Simulation summary

fluorinated monoclinic HfO₂(-111) surface (18.3 F/nm²), F atom (bonded to W; F-W 1.83 Å; one of 4 alike) of intact adsorbed WF6, areal coverage of 0.76 per square nanometer | r2SCAN ΔSCF on r2SCAN+rVV10 geometries (remark: not checked against measurements; the surface is metastable, as it has a lower form; a bond of the surface opens) | core-level F 1s binding-energy shift (relative to F bonded to W in gaseous WF6) -0.12 eV | initial-state part of the F 1s shift (relative to F bonded to W in gaseous WF6) 0.98 eV | final-state (screening) part of the F 1s shift (relative to F bonded to W in gaseous WF6) -1.10 eV
hexagonal La₂O₃ with a bare (0001) surface, F atom (bonded to 2 La of the surface) of reacted F2 (split into 2 × F (on La)), areal coverage of 0.83 per square nanometer | HSE06 ΔSCF on r2SCAN+rVV10 geometries (remark: not checked against measurements; other products may be lower; a little less sure, as it converged slowly) | core-level F 1s binding-energy shift (relative to F bonded to F in gaseous F2) -8.55 eV
hydroxylated α-Al2O3(0001), with 15.3 bridging OH per nm², F atom (in a molecule with no bond to the surface; bonded to Cl; accepting 2 H bonds from O; one of 2 alike) of intact adsorbed ClF3, coverage 0.73 per nm² | r2SCAN ΔSCF on r2SCAN+rVV10 geometries (remark: not checked against measurements; less sure, as electrons probably drifted into a level that the hole pulls down) | core-level F 1s binding-energy shift (relative to F bonded to Cl in gaseous ClF3, F-Cl 1.71 Å) -2.99 eV | final-state (screening) part of the F 1s shift (relative to F bonded to Cl in gaseous ClF3, F-Cl 1.71 Å) -1.71 eV